Simulation summary

Compound  Space group  Case  Functional  Remark  a_iso(²⁷Al) [MHz]  ²⁷Al dipolar hyperfine coupling b (A∥ = a_iso + 2b) [MHz]
alpha-Al2O3  R-3c  F replacing O adjacent to Ca replacing Al, charge +2, spin 1, about C1 symmetry, nucleus: Al with 6 O at 1.80 to 2.13 Å, 6.47 Å from the atom with the most spin  r²SCAN on HSE06 geometries  the isotropic part lacks core polarization  -9.43  0.18
wurtzite AlN  -  Zr replacing Al adjacent to Zr replacing Al, charge +1, spin 1/2, about Cs symmetry, nucleus: Al with 4 N at 1.88 to 1.89 Å, 3.19 Å from the atom with the most spin, mean of 2 alike  r²SCAN on HSE06 geometries  the isotropic part lacks core polarization  12.0  0.70